Simulation summary

PBEsol predicts that a neutral Sb-on-P antisite (Sb(P)) in C2PSbSc4 [P-6m2] (vs. pure elements, 32 atoms/cell) has a defect formation energy of 1.09 eV.
r2SCAN+SOC predicts that a neutral Pd-on-Sn antisite (Pd(Sn)) in AuPd8Sn2 [Immm] (vs. pure elements, 33 atoms/cell) (remark: doubtful: it includes the strain energy of another functional's geometry) has a defect formation energy of 2.45 eV.
rMS-RPBEl predicts that a neutral Cl monovacancy (V(Cl)) (site 1 of 3) in Cl3Ti [C2/c] (32-atom supercell, Ti-rich conditions) (remark: doubtful: it includes the strain energy of another functional's geometry) has a defect formation energy of 0.35 eV.
AM05 gives neutral H at an interstitial site (H(i)) in O3-type NaS2Ti (vs. pure elements, 28 atoms/cell) (remark: doubtful: it includes the strain energy of another functional's geometry) a defect formation energy of 1.00 eV.